Computed values

At the transition-state theory on rev-vdW-DF2//r2SCAN+rVV10 level, the reaction [C4H12NSi]* + Ru(acac)2(CO)2 → [C4H12NSi]Ru(acac)2(CO)* + CO (Ru(acac)2(CO)2 = bis(acetylacetonato)dicarbonylruthenium) at a full inhibitor layer of bis(dimethylamino)dimethylsilane (bound by SiMe2(NMe2)2 + H* → SiC4H12N* + C2H7N; 0.7 per nm²) on SiOCH, modeled as methylated amorphous SiO$_{2}$ with 2.8 Si-CH$_{3}$ and 1.4 OH per nm² (1.45 nm² supercell, gas pressure 10 Pa) (remark: not checked against measurements; one patch of a glass that a learned potential made; the slab may have a lower form; with estimated vibrations) shows a lg(r$_{net}$ / s⁻¹) per site, competing pathways excluded, T = 150 °C of -21.9, a lg(r$_{net}$ / s⁻¹) per site, competing pathways excluded, T = 250 °C of -18.3 and a lg(r$_{net}$ / s⁻¹) per site, competing pathways excluded, T = 350 °C of -15.9.

According to ωB97M-V/SMD//B3LYP-D4 with 12 explicit outer waters, [Sn(HO$_{2}$)(OH)$_{4}$(H$_{2}$O)]⁻ dissolved in water (octahedral, singlet, ligand bound by 1 O, protonated at O; ligand, in any protonation state: peroxide) has a total IAO charge on the outer water molecules of -0.35 e.

According to r²SCAN, a pair made of boron on a lattice site and nitrogen on a lattice site (B$_{C}$–N$_{C}$) in diamond (C) (most favourable atomic arrangement for each defect charge) has a minimum principal component of the elastic dipole tensor for q = 0 (positive = expansive) of 2.8 eV, an intermediate eigenvalue of the elastic dipole tensor in charge state 0 (positive for lattice expansion) of 3.4 eV and a P$_{1}$ in the 0 charge state (elastic dipole principal values ordered P$_{1}$ ≥ P$_{2}$ ≥ P$_{3}$, positive for dilatation of the crystal) of 3.4 eV.

At the r²SCAN level, an O atom (neighbours Ga at 1.88 Å (which has 4 O), Zn at 1.96 Å (4 O), In at 2.06 Å (6 O)) in a-InGaZnO (In:Ga:Zn = 2:2:1) (pristine, quenched model 4) (remark: not checked against measurements; a learned potential made the glass) shows an O 1s binding energy shift without final-state effects, relative to the O average in the defect-free film of -0.79 eV.

According to r2SCAN molecular dynamics, the recoil ejection of SiF from the surface of amorphous Si$_{3}$N$_{4}$ bearing fluorine and NH in a rearranged geometry (T = 0 K, supercell area 1.16 nm², one trajectory following a 16.52 eV outward normal recoil of the whole SiF species, with its Si atom 1.49 Å deeper than the topmost atom and 3 Si–N bonds to the surface) (remark: a learned potential made the glass) has an out-of-plane translational kinetic energy of the SiF group at time 6.61 fs of 14.16 eV, an out-of-plane translational kinetic energy of the SiF group at time 13.58 fs of 9.85 eV, an out-of-plane translational kinetic energy of the SiF group at time 22.93 fs of 6.01 eV, an out-of-plane translational kinetic energy of the SiF group at time 33.41 fs of 4.06 eV, an out-of-plane translational kinetic energy of the SiF group at time 46.91 fs of 2.97 eV and an out-of-plane translational kinetic energy of the SiF group at time 63.41 fs of 2.10 eV.

At the HSE06 ΔSCF on r2SCAN geometries level, an O atom (neighbours In at 2.05 Å (which has 4 O), In at 2.11 Å (6 O), In at 2.13 Å (4 O); 2.97 Å from the defect) at an O vacancy holding one H (charge -1; as H on metal; the missing O was bonded to 2 In and 1 Ga; nearest metals In at 2.0 Å, In at 2.0 Å, In at 3.4 Å, In at 3.4 Å and In at 3.5 Å) in amorphous In-Ga-O with In:Ga = 3:1 (remark: not checked against measurements; a learned potential made the glass; metals trap two of the electrons, and in HSE06 such forms are almost never as stable as charge +1; without the cell's charged background, about 0.2 eV higher per unit of positive charge) shows an O 1s core-level binding energy shift relative to the O average in the defect-free film of -0.72 eV.

At the optB88-vdW//rev-vdW-DF2 level, the reaction SiCl2I2* → SiCl2I* + I* on Si-terminated ZrSi2(021) (axes c < a < b) (remark: the same calculation in rev-vdW-DF2 missed its lab check; the saddle is mainly another motion than the bond's breaking; the top lies below the separated reactants or products) shows an activation energy (E$_{a}$) relative to the adsorbed reactant state of -0.07 eV and an E$_{TS}$ − E(gas-phase reactant) of -0.85 eV.

At the GGA-PBEsol level, a missing aluminum atom (V$_{Al}$) in Os$_{2}$Al$_{3}$ [I4/mmm] (remark: the same calculation in r2SCAN missed its lab check on diffusion in compounds; uses lower magnetic states in which it wasn't relaxed) shows an activation energy for migration within the ab plane of 0.89 eV, an activation energy for diffusion in the basal plane (formation + migration), stoichiometric crystal at 300 °C of 3.26 eV, a migration barrier along c of 2.13 eV and an activation energy for diffusion along c (formation + migration), stoichiometric crystal at 300 °C of 4.50 eV.

According to HSE06 ΔSCF, an O atom (bonded to 1 Al at 1.83 Å and 2 Hf at 2.06 to 2.12 Å; 1.6 Å from the defect's centre; 1.3 Å into the amorphous HfO2 from the interface) at an O vacancy (charge +2; 1.7 Å into the amorphous HfO2 from the interface) in a stack of amorphous HfO$_{2}$ on an amorphous Al$_{2}$O$_{3}$ substrate (remark: atoms' shifts narrowly missed their lab check; one small model of the interface; includes a wider rearrangement of the stack) has an O 1s core-level shift with respect to the mean binding energy in the interior of a-HfO$_{2}$ without the defect of 0.94 eV.

According to r²SCAN, an H atom (neighbours Ga at 1.57 Å (which has 3 O); nearest O at 2.54 and 2.74 Å) at interstitial H (charge -1; as H on metal; nearest metals Ga at 1.6 Å, Ga at 2.4 Å, Zn at 2.4 Å, Ga at 2.8 Å and Zn at 2.9 Å) in amorphous In-Ga-Zn oxide (In:Ga:Zn = 1:3:2) (remark: such values missed their lab check, which had only other elements; a learned potential made the glass; usually not the lowest form at this charge; includes a lasting rearrangement of the glass) has a ²H C_Q of 0.070 MHz and an EFG tensor asymmetry of 0.05.

According to r2SCAN on r2SCAN+rVV10 geometries, the reaction Si-Si + HF → Si-F + H-Si of one molecule with one Si-Si bond in amorphous hydrogenated silicon with 10 at.% hydrogen content (simulated as H$_{12}$Si$_{108}$) (representative site, bond length 2.37 Å, first shell of attacked Si: 4 Si, first shell of leaving Si: 4 Si at 90°, 96°, 116° to the bond) (remark: the same calculation in r2SCAN+rVV10 missed its lab check on reaction energies; a learned potential made the glass; some cells of the glass have a lower form) has an energy of the product minus that of the free molecule plus the empty glass of -0.33 eV.

According to rev-vdW-DF2//r2SCAN+rVV10, an inhibitor layer of CF3COOH (bound by CF3COOH + OH* → C2O2F3* + H2O) on a-HfO$_{2}$ (6.7 OH/nm²) (supercell area of 1.19 nm²) (remark: r2SCAN+rVV10 missed its lab check on layers' densities and losses; one patch of a glass that a learned potential made) has a reaction energy per added molecule from 0 to 0.8 per nm² of -0.79 eV, a reaction energy per added molecule from 0.8 to 1.7 per nm² of -0.75 eV, a reaction energy per added molecule from 1.7 to 2.5 per nm² of -0.61 eV, a reaction energy per added molecule from 2.5 to 3.3 per nm² of -0.45 eV, a reaction energy per added molecule from 3.3 to 4.2 per nm² of -0.02 eV and a reaction energy per added molecule from 4.2 to 5 per nm² of 0.39 eV.

According to PBE0-D3(BJ) on r2SCAN+rVV10 geometries, the reaction Al-O + H2O → Al-OH + H-O of one molecule with one Al-O bond in amorphous Zr2Al2O7 (at one 1.81 Å bond picked for a low transition state, with the attacked Al bonded to 5 O, and the leaving O to 1 Al and 2 Zr at angles of 101° and 125° to the bond) (remark: a learned potential made the glass) has a computed band gap at Γ of the host cell before the molecule is added of 5.81 eV and a computed supercell band gap at Γ with the unreacted molecule nearby of 5.77 eV.

At the r2SCAN-D4/SMD//B3LYP-D4 level, the aqueous GeH(GeH$_{3}$)(OH)-H + OH⁻ reaction (Ge–H scission in a cluster model of Ge) (associative alternative to the lowest reaction path identified, at 1 M etchant with 3 more explicit waters) (remark: this method missed its lab check; ωB97M-V's barriers for Ge and SiGe are far above those from measured etch rates) shows a Δ‡G at 25 °C (greatest increase from the reactants or any preceding local minimum) of 95.9 kJ/mol.

According to HSE06 on r2SCAN geometries, an O atom (bonded to 1 In and 2 Ga; to 1 In, 2 Ga and 1 Zn without the defect; 2.85 Å from the defect) at an O vacancy (charge +2; the missing O was bonded to 2 In and 2 Ga; nearest metals In at 2.3 Å, Ga at 2.5 Å, In at 2.6 Å, Ga at 3.0 Å and Ga at 3.3 Å) in amorphous InGaZnO4 of low density (5.53 g/cm³) (remark: such values missed their lab check; a learned potential made the glass) has a C_Q (e²qQ/h) of ¹⁷O of 5.78 MHz.

According to harmonic transition-state theory on rev-vdW-DF2, the reaction Ru(EtCp)(dmpd)* → Ru(cyclo[C(CHCH3)CHCHCHCH])(dmpd)* + H* on Ru(0001) precovered with 1.3 (EtCp) per nm² (1.59 nm² cell, dmpd: 2,4-dimethylpentadienyl) (remark: this method missed its lab check on clean surfaces' barriers; any barrier to entering the layer is left out; may be too fast, as any rise to the separated fragments isn't counted) has a log10 of the reactive sticking coefficient at 300 °C, neglecting site blocking by the layer of 0.0.